Calculated properties

tetragonal CuNi8 in I4/mmm; phonons alone in PBEsol, with the spins held in order, at 300 K; phonon-limited electrical resistivity at room temperature: 2.22 μΩ·cm; phonon-limited electron mean free path at room temperature: 64.1 nm
orthorhombic SiTe in Cmc2_1; r²SCAN+D4; r2SCAN Boltzmann-transport lattice thermal conductivity κ_l along the best-conducting direction at room temperature: 14.19 W/mK
tetragonal In8CuMo2 in P4/mmm, spin-orbit: if heavy; r²SCAN with the coupling to phonons; linear specific heat coefficient γ_el (r2SCAN, incl. any SOC correction): 7.44 mJ/(mol K²)
hexagonal Hg2Li(11-21) slab in P6_222; r²SCAN; work function φ: 3.9 eV
GdAu3O6 in P63mc; r²SCAN; formation enthalpy: -1.1 eV/atom
cubic Ga2PdLi in Fm-3m; phonons alone in r²SCAN, at 300 K; electron mean free path λ at room temperature (r2SCAN): 11.1 nm
ScGaS3 in P61; r²SCAN; theoretical E_g^dir: 2.39 eV
BaPb2Si3O9 in C2/c; HSE06; theoretical E_g^dir: 5.05 eV; theoretical E_gap with SO coupling: 4.64 eV